[HSE06] Ga5Al3F22 in P1: calculated smallest direct band-gap energy Eg,dir = 5.95 eV, calculated SOC-corrected band gap = 5.95 eV